First-principles data

amorphous InGaZnO₄ with a low mass density of 5.53 g cm⁻³, In atom (bonded to 5 O; to 6 O without the defect; 3.33 Å from the defect) at an O vacancy holding one H (charge +1; as H on metal; the missing O was bonded to 2 In and 1 Zn; nearest metals In at 1.9 Å, In at 2.0 Å, In at 3.2 Å, Zn at 3.4 Å and In at 3.4 Å) by r2SCAN (remark: not checked against measurements; a learned potential made the glass; includes a lasting rearrangement of the glass; without the cell's charged background, about 0.2 eV higher per unit of positive charge; with the core hole its sign may differ) => initial-state ΔBE(In 1s) vs. the In mean in the defect-free film 0.40 eV, initial-state In 1s core-level binding energy shift relative to the same atom in the defect-free structure -0.04 eV